Calculated properties

## CaYCuTe3 [P2_1/m, #11], (010) face, 8.4 Å thick
r2SCAN results
computed band gap: 1.61 eV

## AgSnBi [I4mm, #107], (100) face, 8.4 Å thick
r2SCAN results
WF: 4.17 eV

## CdPo [F-43m, #216], (110) face, 9.5 Å thick
LDA results
remark: doubtful: it includes the strain energy of another functional's geometry
surface formation energy: 0.28 J/m2

## Ti5ZnAl2 [C2/m, #12], Pb_{Al} center, substituted fraction x = 1/8
r2SCAN+rVV10+SOC results
density of states within about 0.4 eV of the Fermi energy: 0.959 states/eV per atom